formula  space group  system  functional  remark  result
In1 Mn1 Si1  P2_1  -  r2SCAN meta-GGA  -  mass density 6.30 g/cm3; signed distance to the hull of all other phases (positive above) 119 meV/atom; cohesive energy of the solid 3.53 eV per atom; electronic DOS g(E_F) 0.44 per eV per atom
As1 Cd6 Cr16 Ga1 Ge1 S31  Cm  -  r2SCAN meta-GGA  -  modulus of elasticity in shear 30 GPa; Young's modulus (Y) 81 GPa
Ti2B2O7  C2/m  (132) surface  r2SCAN meta-GGA  -  surface energy per unit area 0.61 J/m^2
Mg3 Rh2 Sb4  Cc  -  r²SCAN+rVV10  -  ΔE_f -0.38 eV per atom
Bi1 Co1 Pb8 Pd9 Zr9  P31m  (10-10) surface plane  r2SCAN meta-GGA  -  work function φ 4.22 eV
Ag1 B1 F5  P4/n  -  r²SCANh  -  largest site-resolved magnetic moment 0.53 Bohr magnetons; magnetic polarization J 0.00 T
alpha-Rh2As  -  -  r2SCAN meta-GGA  -  magnetization M 0.00 Bohr magnetons per atom
Fe1 O7 Ru1 Y2  Imma  -  r²SCAN+U  -  mass density 5.70 g/cm3; electronic DOS g(E_F) 0.008 per eV per atom
Zn2MoO5  Ama2  -  r2SCAN meta-GGA  -  ΔE_f -1.79 eV per atom
NdBi2  Cmce  -  r²SCAN+rVV10  4f moments left out  magnetization M 0.00 Bohr magnetons per atom
Mg2Cd3S5  Imm2  -  an optimally tuned hybrid (PBE-based, with a spin-orbit correction)  -  calculated difference between the minimum direct gap and the fundamental gap with the optimally tuned hybrid functional 0.00 eV
B3 Ni2 Pd16  C2/m  -  r2SCAN meta-GGA  -  modulus of elasticity in shear 46 GPa; Young's modulus (Y) 127 GPa